{"formula": "reaction Ru(C2H5)Cp(CO)2* + H* → RuCp(CO)2* + C2H6* on Ru(0001) precovered with 10.1 H per nm²", "case": "1.59 nm² cell", "xc": "optB88-vdW//rev-vdW-DF2", "remark": "the same calculation in rev-vdW-DF2 missed its lab check on clean surfaces' barriers; the barrier may be too high, as the path starts above the reactants' lowest state; the search may have missed a lower arrangement of the layer", "energy barrier measured from the isolated adsorbed reactants [eV]": 1.17}
{"formula": "elementary step *Al(CH3)3 + *MoBr4 → *Al(CH3)3Br + *MoBr3 on the Mo(110) surface", "xc": "optB88-vdW//rev-vdW-DF2", "remark": "the same calculation in rev-vdW-DF2 missed its lab check; close to its periodic image, so may depend on the cell's size; only an estimate, as no saddle converged; a reactant or product has no intact minimum", "energy barrier measured from the isolated adsorbed reactants [eV]": 0.23}
{"formula": "H transfer from adsorbed H2O2 to adsorbed acac, giving Hacac* + OOH*, on Rh(111)", "case": "Hacac: acetylacetone (enol), acac: acetylacetonate", "xc": "r2SCAN+rVV10//rev-vdW-DF2", "remark": "the same calculation in rev-vdW-DF2 missed its lab check; the path may rise further; only an estimate, as no saddle converged; the slab's lower magnetic state isn't used", "energy barrier measured from the isolated adsorbed reactants [eV]": 0.00}